DFT results

At the r²SCAN level, an O vacancy with added H and F near the interface of orthorhombic Hf0.5Zr0.5O2(100) on amorphous SiO2 (0.7 Å into the orthorhombic Hf0.5Zr0.5O2 from interface 1) (remark: one site in one model; a metastable level in HSE06; its depth differs with its charge; the same calculation in HSE06 missed its lab check) shows a position of the +1/0 level above the valence-band top of orthorhombic Hf$_{0.5}$Zr$_{0.5}$O$_2$ of 2.35 eV and a position of the 0/-1 level above the valence-band top of orthorhombic Hf$_{0.5}$Zr$_{0.5}$O$_2$ of 4.42 eV. According to HSE06, a near-interface O vacancy complexed with 2 H atoms at o-Hf$_{0.5}$Zr$_{0.5}$O$_2$(100)/a-Al$_2$O$_3$ (z = 0.0 Å into amorphous Al$_2$O$_3$, with z = 0 at interface 1) (remark: one site in one model; a metastable level; the passivant doesn't stay bonded at the defect; a nearby site is lower; a lower state of another sort isn't counted; its depth differs with its charge; this method missed its lab check) has a position of the +4/+3 level above the valence-band top of orthorhombic Hf$_{0.5}$Zr$_{0.5}$O$_2$ of 4.17 eV.